Calculated properties

r2SCAN molecular dynamics gives one impact of a neutral 75 eV Ar atom on Si(100)-2×1 fully covered by F-Si-Si-F dimers (normal-incidence trajectory, lateral offset 1.31 Å from Si (2.5 Å below top) and 0.63 Å from Si (3.9 Å below top), T = 0 K) (remark: the slab is thin for this impact; one trajectory, not a mean) a total kinetic energy of the atoms remaining at the end of the 551 fs trajectory of 2.82 eV, a net potential energy gained by the end of the 551 fs simulation of 19.63 eV and an E_diss (damping into the surrounding solid, end of the 551 fs run) of 51.57 eV. DFT-HSE06 predicts that the complex formed by F replacing C and Ti replacing Si in 4H-carborundum (4H polytype, charge 0, spin 1/2, on the hexagonal site of Si and the quasi-cubic site of C, about Cs symmetry, nucleus: Ti with 3 C at 1.99 to 2.08 Å and 1 F at 2.02 Å, part of the defect and with the most spin) has a net unpaired spin inside the atomic Voronoi polyhedron of 0.549 electrons, a s-projected spin magnetization within the atom's PAW sphere of 0.006 electrons, a PAW-sphere p spin population of the atom of 0.025 electrons and a d-projected spin magnetization within the atom's PAW sphere of 0.442 electrons.